Computed values

Compound & Symmetry & Case & Method & Result \\
\hline
MoRu7 & P-6m2 & interstitial C & r²SCAN & binding energy of a single interstitial C atom -1.10 eV; lattice volume expansion due to a single carbon interstitial 7.7 Å^3; change in total cell magnetisation on addition of one carbon atom 0.00 Bohr magnetons \\
GdLuO3 & Pnma & - & HSE06 & computed smallest direct gap 6.08 eV \\
ordered Mg$_{0.5}$Cd$_{0.5}$Te$_{0.75}$Se$_{0.25}$ & C2, monoclinic & - & r2SCAN+rVV10 & net magnetization 0.0 Bohr magnetons per atom \\
Zr$_2$Nb$_2$Rh & I4/mmm, tetragonal & (001) surface plane & r²SCAN & ΔE_H* (r2SCAN) -0.66 eV; ΔE_OH* (r2SCAN) -1.366 eV; atomic hydrogen adsorption energy minus OH adsorption energy from the r²SCAN meta-GGA 0.71 eV \\